First-principles data

formula	case	functional	remark	result
interstitial O₂ molecule in 3:2:1 amorphous In-Ga-Zn oxide (ratio In:Ga:Zn)	relative to gas-phase O₂ with the Fermi level at the bottom of the conduction band, in the configuration beside a void that for defect charge 0 is triplet O₂, one oxygen atom bonded to zinc at 2.36 Å and the other to no metal	r²SCAN	a learned potential made the glass; not checked against measurements, and a related check on crystals missed; without dispersion; one site in one model	charged-state formation energy (q = 0) 0.85 eV; charged-state formation energy (q = -1) 0.54 eV; charged-state formation energy (q = -2) 0.19 eV
a-SiO₂ with free OH groups (restructured, HF uptake of 0.7 molecules nm⁻²)	1.45 nm² slab cell	r2SCAN+rVV10	a rebuilt layer, which a real surface needn't reach; from a provisional projection; one patch of a glass that a learned potential made	initial mean ICOHP of intact Si–O backbonds, surface Si later bonded to 1 added F -8.47 eV; average Si-O back-bond ICOHP after surface modification (unbroken bonds, surface Si with 1 added F) -8.76 eV
reaction Ru(chd)(CO)3* → Ru(CO)3* + chd* on Ru(0001) precovered with 10.1 H per nm²	1.59 nm² cell, chd: 1,3-cyclohexadiene	r2SCAN+rVV10//rev-vdW-DF2	the same calculation in rev-vdW-DF2 missed its lab check on clean surfaces' barriers; the barrier may be too high, as the path starts above the reactants' lowest state; the search may have missed a lower arrangement of the layer; only an estimate, as no saddle converged	forward activation barrier from the adsorbed reactant 1.62 eV; TS energy vs. gas-phase reactant -2.11 eV
surface reaction Al(CH₃)Cl* → Al(CH₃)* + Cl* on the Al-terminated γ-TiAl(110) surface	-	r2SCAN+rVV10//rev-vdW-DF2	this method puts whole depositions too far uphill; the slab's lower magnetic state isn't used	Δ_rE for separately adsorbed species 0.15 eV
hydrogen-covered silicon (111) surface	reaction Si3H8(g) + H* → SiH3* + Si2H6(g) (exchange with a surface group; the molecule's Si atom gives one of its own H atoms to the leaving group, and takes the surface's) at a surface Si atom, in-plane supercell area 1.15 nm²	transition-state theory on ωB97M-V//r2SCAN+rVV10 with a CCSD(T) cluster correction	not checked against measurements; a higher saddle may lie on the way	base-10 logarithm of the per-site rate (s⁻¹, per free site) of barrier crossing from the gas at 1 Torr and 400 °C -10.1; base-10 logarithm of the per-site rate (s⁻¹, per free site) of barrier crossing from the gas at 1 Torr and 600 °C -7.3; base-10 logarithm of the per-site rate (s⁻¹, per free site) of barrier crossing from the gas at 1 Torr and 800 °C -5.6; base-10 logarithm of the per-site rate (s⁻¹, per free site) of barrier crossing from the gas at 1 Torr and 1000 °C -4.3; log10(k/s⁻¹) from the adsorbed state at 400 °C -1.4; log10(k/s⁻¹) from the adsorbed state at 600 °C 1.7
unsupported 6-cation-layer HfO₂ (001) slab cleaved from the antipolar Pbca phase	hkl in the 10.0 × 5.2 × 5.0 Å cell setting, NH-for-O substitution at 2 per 52 Å² on each face	one-shot HSE06 on r2SCAN+rVV10 orbitals and geometries	this method missed its lab check; sensitive to the arrangement of H; the k-mesh can miss a band edge	average bulk-referenced IP of the two surfaces 7.59 eV
molecular N₂ at an interstitial site in a-InGaZnO₄ with a reduced density of 5.24 g/cm³	ε_F at the CBM, chemical potential taken from N₂ gas	HSE06 (relaxed in HSE06)	a learned potential made the glass; not checked against measurements; without dispersion	site-to-site standard deviation of the formation energy E_f in the 0 charge state (sites beside voids) 0.16 eV
Se-substitutional Al in freestanding ML 2H-WSe₂	-	HSE	such sites, shapes and spins missed their lab check	d(Al–W) to the nearest neighbour at q = -1 2.50 Å; Bader net charge on aluminum in charge state -1 1.55 e; N_↑ − N_↓ (q = -2) 1 Bohr magnetons; d(Al–W) to the nearest neighbour at q = -2 2.61 Å; Bader net charge on aluminum in charge state -2 1.15 e
decomposition of the SiF adsorbate to F and Si adatoms on molybdenum (321)	-	optB88-vdW//rev-vdW-DF2	the same calculation in rev-vdW-DF2 missed its lab check	forward activation barrier from the adsorbed reactant 0.49 eV
a-Ga-Zn-O (cation ratio Ga:Zn = 2:1)	Ga atom (bonded to 4 O; 3.26 Å from the defect) at an O vacancy holding one H (charge +1; as H on metal; the missing O was bonded to 3 Ga; nearest metals Ga at 1.8 Å, Ga at 2.0 Å, Ga at 2.3 Å, Zn at 3.2 Å and Ga at 3.3 Å)	r²SCAN	not checked against measurements; a learned potential made the glass; without the cell's charged background, about 0.2 eV higher per unit of positive charge; with the core hole its sign may differ	Ga 1s BE shift (initial state only) vs. mean Ga BE of the defect-free film 0.08 eV; ΔE_B(Ga 1s, initial state) with respect to the same site in the defect-free cell 0.33 eV
N_O at the 180° domain wall on (100) in polar orthorhombic ZrO₂ (space group Pca2_1)	tetragonal order parameter of equal sign on both sides, polar layers in registry, charge q = -1, defect at (0.25, 0.75, 0.25) referred to the nonpolar parent cell, O site (CN 3), 51 Å² of wall per defect, wall moves by O shifting within its tetrahedral cation cage	HSE06 on r2SCAN+rVV10 geometries	not checked against measurements; the fixed cell favours places midway through a step; depends on the cell's width; uncorrected for its images' field, which can attract the wall	energy barrier for the domain wall to step through the defect in the easier direction 0.091 eV; migration barrier for the domain-wall step through the defect, harder direction 0.206 eV; maximum cumulative energy rise as the domain wall passes the defect, easier direction 0.312 eV; overall energy barrier for the domain wall to pass the defect, harder direction 0.313 eV
TiOCl₂(OH)₂²⁻ ion in water solution	distorted trigonal bipyramidal, singlet	ωB97M-V/SMD//B3LYP-D4 with no outer waters	-	lowest Ti–Cl Wiberg bond index 0.43; maximum Ti–Cl bond order (Wiberg) 0.56; Wiberg bond index between titanium and the oxo oxygen 1.74; Ti–OH Wiberg bond index 0.68